1. α-Al2O3 (R-3c), interstitial Cu, net spin 2 μB at charge +3 and 1 μB at charge +2: DFT (r2SCAN) (remark: such barriers missed their lab check, and real ones can be far lower) classical hole-capture energy barrier from the crossing of the configuration-coordinate curves, initial charge +2 0.09 eV, non-radiative hole-capture barrier by Marcus theory, starting from charge state +2 0.09 eV
2. transfer of one hydrogen atom from HCOOH* to the surface, leaving HCOO*, on Rh(111) initially covered with 1.9 EtCp groups/nm², supercell area of 1.57 nm²: rev-vdW-DF2 (remark: not checked against measurements) reaction energy with each species adsorbed separately -0.74 eV
3. hexagonal gallium(III) nitride, Ca-on-Ga substitution complexed with an In-on-Ga substitution, charge +1, spin 1, about Cs symmetry, nucleus: Ga with 4 N at 1.91 to 1.99 Å, 1.99 Å from the atom with the most spin, mean of 2 alike: PBEsol on HSE06 geometries (remark: the isotropic part lacks core polarization) ⁶⁹Ga isotropic hyperfine coupling -27.9 MHz, dipolar hyperfine coupling T(⁶⁹Ga) (A∥ = A_iso + 2T) 0.76 MHz
4. clean Mo(110), surface Mo atom (bonded to 10 Mo, and to F of the adsorbate; 0.1 Å above the adsorbate-free surface's top heavy atom) beside intact adsorbed SiMe3F, at a coverage of 0.89/nm²: RPBE ΔSCF on r2SCAN+rVV10 geometries (remark: its lab check passed, but had no case like this; at best metastable, as a reacted form is lower) Mo 3d5/2 BE (vs. EF, one-point calibration to experiment) 227.81 eV, XPS chemical shift of Mo 3d5/2 from the substrate component -0.08 eV
5. bixbyite indium(III) oxide (Ia3̄, cubic), Be-on-In substitution, charge +1, spin 1, on the In site with 6 O at a mean 2.19 Å, about C1 symmetry, nucleus: In with 6 O at 2.12 to 2.27 Å, 2.23 Å from the atom with the most spin: r2SCAN on HSE06 geometries (remark: a lower, rearranged state exists) ¹¹⁵In nuclear quadrupole coupling constant 115 MHz, net spin within the atom's Voronoi cell -0.006 electrons
6. a-SiC:H (42 at.% H, Si₄₀C₄₄H₆₀), reaction Si-CH3 + CH3OH → Si-OCH3 + CH4 of one molecule with one Si-CH3 bond, lowest among the bonds of this kind examined: rev-vdW-DF2 on r2SCAN+rVV10 geometries (remark: barely checked against measurements; the glass is a bond-switching model; probably about 0.2 eV too low, to judge by coupled cluster on molecules) ΔE‡ (relative to the separated gas molecule and glass) 1.61 eV
7. hydroxylated (010) face of beta-Ga₂O₃ bearing 5.8 terminal and 5.8 bridging OH groups per square nanometer, surface O atom (bonded to 2 Ga, and to Zr of the adsorbate; 1.6 Å below the adsorbate-free surface's top heavy atom) beside the adsorbed product of the step O-H* + ZrCp(NMe2)3 → O-Zr(C5H5)(NMe2)2* + HNMe2, at a coverage of 0.73/nm²: HSE06 ΔSCF on r2SCAN+rVV10 geometries (remark: its lab check passed, but had no case like this; the product may have lower forms) BE(O 1s) relative to E_vac of the surface prior to adsorption (single-line experimental calibration) 535.08 eV, XPS chemical shift of O 1s from the substrate component -0.68 eV
8. O vacancy near the a-Al₂O₃/ZnO(112̄0) interface, distance to interface 1 = 5.3 Å, in a-Al₂O₃, Al coordination number 3: TASK (remark: one site in one model; shallow levels aren't counted; includes a wider rearrangement of the stack; a lower structure may be missing) charge state with the lowest formation energy at every Fermi level in the ZnO gap 2 e
9. SiMe2Cl2 adsorbed on bare monoclinic HfO2(-111), molecularly adsorbed at 0.76 per nm²: r2SCAN+rVV10 (remark: at best metastable, as a reacted form is lower in r2SCAN+rVV10) shortest Cl(adsorbate)-Hf(surface) bond length 2.94 Å, maximum adsorption-induced Si–Cl bond length change 0.028 Å
10. CoSi2 (Fm-3m), Cu migration by the interstitial mechanism: optB86b-vdW on r2SCAN geometries (remark: not checked against measurements) energy cost of the true interstitial over the most stable form, where it replaces a host atom on its site 0.23 eV
11. (Sr,Nb)-codoped HfO₂ in the non-polar Pbcn phase, with Sr on 3.12% and Nb on 6.25% of cation sites, zero external stress, random alloy modelled by one Hf₂₉Nb₂SrO₆₄ SQS: r2SCAN+rVV10 effective coordination number (ECN) of Nb 5.5, mean bond length around Nb 1.987 Å, effective coordination number (ECN) of Hf 5.8, mean bond length around Hf 2.080 Å, effective coordination number (ECN) of Sr 6.0, mean bond length around Sr 2.382 Å
12. platinum (Pt) (Fm3̄m, cubic), [111] tensile deformation with full transverse and shear relaxation: DFT (PBEsol) (remark: the same calculation in r2SCAN missed its lab check; sensitive to the electronic smearing; in r2SCAN an instability sets in before the peak) theoretical tensile strength, taken at the first true-stress peak 26.8 GPa